## CoAu3 (space group I4/mmm)
EAM (force field) results
remark: not the ground state
volume per atom: 15 Å3/atom

## tetragonal intermetallic Ti3Mo (space group I4/mmm, #139)
RPA@r2SCAN results
relative energy E_rel (reference: Immm structure): 106.2 meV per atom